Simulation summary

compound & case & functional & remark & result \\
\hline
bare TiN(100) & (1,3-cyclohexadiene)(p-cymene)ruthenium adsorbed on a full inhibitor layer of acetylacetone (enol) (bound by Hacac → C5H7O2* + ½ H2; 3.4 per nm²), less one molecule per cell,, 1.78 nm² cell & rev-vdW-DF2//r2SCAN+rVV10 & not checked against measurements; its electronic state is in doubt & adsorption energy for molecular (undissociated) adsorption, negative if favourable -0.53 eV \\
bare W(110) & reaction HfI4 → HfI3* + I* at a full inhibitor layer of butanethiol (bound by BuSH → C4H9S* + ½ H2; 6.1 per nm²), less one molecule per cell,, 1.48 nm² cell & r2SCAN+rVV10 & not checked against measurements; the inhibitors move aside, over an unknown barrier; the reference layer relaxed to a lower form; the top may be a constrained point on the way into the layer & TS energy relative to separated reactants 1.44 eV; increase in TS energy caused by the inhibitor, relative to the uninhibited surface, each at its best site 6.63 eV \\
amorphous SiO2 with 4.1×10¹⁴ OH/cm² & reaction [C8H17O3P]H* + Hf(NMe2)4 → [C8H17O3P]Hf(NMe2)3* + HNMe2 (Hf(NMe2)4 = tetrakis(dimethylamido)hafnium) at a full inhibitor layer of octylphosphonic acid (bound by OctPO3H2 + OH* → PC8H18O3* + H2O; 4.1 per nm²), less one molecule per cell,, at a gas pressure of 10 Pa, in a 1.45 nm² simulation cell & transition-state theory on rev-vdW-DF2//r2SCAN+rVV10 & not checked against measurements; a higher saddle may lie on the way; an unconfirmed saddle; one patch of a glass that a learned potential made; the reference layer relaxed to a lower form; the slab has a lower form; with estimated vibrations & activation energy of the reaction from the adsorbed state, from the local Arrhenius slope at 250 °C 0.43 eV; log10 of the rate constant from the adsorbed state in s⁻¹ at 250 °C 8.2; log10 of the back-reaction rate constant in s⁻¹ at 250 °C 4.2; log10 of the fraction of impinging molecules that react at 250 °C -5.1 \\
clean Cu(111) surface & reaction C8H20NSi* + H2O → SiMe2(nBu)(NMe2) + OH* at a full inhibitor layer of butyl(dimethylamino)dimethylsilane (bound by SiMe2(nBu)(NMe2) → SiC8H20N* + ½ H2; 1.3 per nm²), simulation cell cross-section 1.48 nm² & r2SCAN+rVV10 & - & H–C separation at the saddle point for the bond that forms 1.47 Å; dTS(O–H) of the bond cleaved in the reaction 1.16 Å; C-Cu interatomic distance at the TS geometry (min. of 3 bonds broken in the reaction) 2.30 Å; longest carbon–copper distance in the transition state among the 3 such bonds broken in the reaction 3.06 Å; dTS(N–Cu) of the bond cleaved in the reaction 2.39 Å; TS imaginary frequency (lower bound) 1013 cm⁻¹ \\
clean Ru(0001) surface & reaction [C2H5S]* + Hf(NMe2)4 → NMe2* + [C2H5S]Hf(NMe2)3 (Hf(NMe2)4 = tetrakis(dimethylamido)hafnium) at a full inhibitor layer of diethyl disulfide (bound by Et2S2 → 2 C2H5S*; 2.5 per nm²), less one molecule per cell,, simulation cell cross-section 1.57 nm² & r2SCAN+rVV10 & not checked against measurements; an unconfirmed saddle & TS energy relative to separated reactants -0.32 eV; ETS − EIS, with the adsorbed state as initial state (IS) 1.10 eV \\
aminated m-HfO2(001) (3.8 μ-NH2 and 3.8 μ-OH per nm²) & reaction N-H* + HfCl4 → N-HfCl3* + HCl, at a gas pressure of 10 Pa, in a 1.06 nm² simulation cell & transition-state theory on optB88-vdW//r2SCAN+rVV10 & r2SCAN+rVV10 missed its lab check on sticking probabilities; the slab has a lower form; with estimated vibrations & log10 of the rate constant from the adsorbed state in s⁻¹ at 250 °C -0.5 \\
amorphous Si3N4 with 4.3 NH2 and 4.3 NH per nm², carrying the product of RuCpEt(CO)2 → RuC9H10O2* (with new covalent bonds) & reaction Ru(C5H5)Et(CO)2* + H2 → RuHEt(CO)2* + CpH, 1.16 nm² cell, gas at 10 Pa & transition-state theory on r2SCAN+rVV10 & not checked against measurements; its edge-sharing tetrahedra may be unusually reactive; one patch of a glass that a learned potential made; the reference surface relaxed to a lower form; the slab has a lower form & log10 of the rate coefficient for desorption of the gaseous product in s⁻¹ at 250 °C 11.4; log10 of the fraction of impinging molecules that react at 250 °C -18.0 \\
amorphous MoO3 with 4.1 OH/nm² (model of the native oxide on Mo) & reaction [C5H4N]H* + Ru(EtCp)2 → [C5H4N]Ru(EtCp)* + EtCpH (Ru(EtCp)2 = bis(ethylcyclopentadienyl)ruthenium) at a full inhibitor layer of pyridine (bound by pyridine → C5H4N* + H*; 2.0 per nm²), less one molecule per cell,, simulation cell cross-section 1.46 nm² & rev-vdW-DF2//r2SCAN+rVV10 & not checked against measurements; a structure isn't fully relaxed; from a constrained structure, not a true saddle; one patch of a glass that a learned potential made & TS energy relative to separated reactants 2.25 eV; ETS − EIS, with the adsorbed state as initial state (IS) 3.08 eV \\